DFT results

Formula  Symmetry  Functional  Formation energy [eV/atom]
cubic Nd<sub>3</sub>SrTe<sub>4</sub>  Pm-3m, No. 221  r²SCAN  -1.73
monoclinic As<sub>4</sub>HgSi<sub>2</sub>Zn  Pc, No. 7  HSEsol  -0.17
Pt2VO6  C2/m  r2SCAN+U  -1.30
tetragonal H<sub>2</sub>Li<sub>2</sub>Pd  I4/mmm, No. 139  r²SCAN  -0.46
monoclinic HoLiMgN<sub>4</sub>W  P2<sub>1</sub>/c, No. 14  r²SCAN  -1.17
orthorhombic B<sub>4</sub>Ir<sub>2</sub>Os<sub>2</sub>SrTh  F222, No. 22  r²SCAN  -0.64
orthorhombic Cu<sub>2</sub>MgSe<sub>4</sub>Si  Pmn2<sub>1</sub>, No. 31  HSE  -0.69
hexagonal LiNbSeTe  P6<sub>3</sub>mc, No. 186  r²SCAN  -0.99
tetragonal AgGaP<sub>4</sub>SiSn  I-4, No. 82  r²SCAN  -0.17
NiGa2O4  Imma  r2SCAN+U+rVV10  -1.95
rhombohedral F<sub>15</sub>Hf<sub>3</sub>Nd  R3m, No. 160  r²SCAN  -4.17
orthorhombic GdS<sub>3</sub>Sc  Pnma, No. 62  r²SCAN  -2.29